[DFT-HSE06] Mg2Rh2Al (P4/mbm): electronic density of states near the Fermi level (within about 0.2 eV) = 0.196 states/eV per atom
[DFT (LDA)] SnSc8Sb5 (I-4, #82), neutral nitrogen in an interstitial position (N_{i}), supercell size: 28 atoms: electronic density of states near the Fermi level (within about 0.4 eV) = 0.833 states/eV per atom
[DFT-HSE06] Al7P3As4 (R3m, #160), neutral arsenic monovacancy (VAs) (site 4 of 4), supercell size: 42 atoms (remark: doubtful): calculated width of the largest electronic gap close to EF = 0.803 eV, total magnetic moment per cell = 0.500 Bohr magnetons, largest local magnetic moment (spin contribution) = 0.031 Bohr magnetons
[DFT-PBEsol] Ag7Pt3, thin (110)-oriented layer, approx. thickness: 9 Å, orientation: {111} (parent cubic basis), substitution: Au for outermost Ag: average nearest-neighbor distance = 2.772 Å, vertical height h between the lowest and highest atoms = 7.085 Å, nearest-neighbour distance from a substitution site to the rest of the slab = 2.742 Å
[DFT-r2SCAN] scheelite-type YVO4 (I41/a), Cd substituting for V, 1 in 4: total magnetic moment per cell = 3 Bohr magnetons, largest local magnetic moment (spin contribution) = 0.627 Bohr magnetons
[rev-vdW-DF2] Pt7Cu (Fm-3m), Bi substituting for Cu, 1 in 4: electronic density of states near the Fermi level (within about 0.4 eV) = 1.112 states/eV per atom
[HSE06+D3] ZrBr2I2 (C2/c, #15): mean nearest-neighbor distance dNN(Br) = 2.475 Å
[PET-OMat-S (machine-learned potential)] Cu2Sn2As2PSb (P1): mean atomic volume = 25.1 Å3/atom
[MACE-MPA-0 (machine-learned potential)] Cu4Ni5Co (P4/mmm, #123): mean atomic volume = 11.4 Å3/atom
[PBEsol+DMFT] CrAlF6 (P-31c), Hg substituting for Al, 1 in 6: largest long-lived d-shell local moment in the paramagnetic state = 2.906 Bohr magnetons, maximum short-time (τ = 0) d-shell moment = 3.003 Bohr magnetons
[HSE12s] NbGe, thin (001)-oriented layer, thickness ≈ 10 Å: calculated band-gap energy = 0.00 eV
[DFT (LDA)] Rh3V (0001) surface (P63/mmc, #194), 12.8 Å thick layer: work function Φ = 5.13 eV
[DFT-HSE06] Ni3Ge (Pmmn, #59): calculated band-gap energy = 0.00 eV
[r2SCAN+D3(BJ)-ATM] TcSrO3 (C2/m, #12): effective mass of electrons = 1.67 m₀
[LAK] MoWSnS6, neutral sulfur monovacancy (VS) (next to 1 Mo and 2 Sn) in a sheet, supercell size: 27 atoms (remark: doubtful): work function Φ = 5.26 eV
[PBEsol+DMFT] L12 PtFe3, iridium dopant on a platinum site (IrPt), 1 out of 8: largest long-lived d-shell local moment in the paramagnetic state = 2.262 Bohr magnetons, maximum short-time (τ = 0) d-shell moment = 2.636 Bohr magnetons